First-principles data

Calculations on a sheet of As1 Sb1 Se1 Te2 with PBE yield an ionization energy of 4.62 eV.
Calculations on a sheet of Bi2 Ge1 Te4 (+2% uniaxial strain along the shortest lattice vector) with PBE (remark: doubtful) yield an ionization energy of 4.65 eV.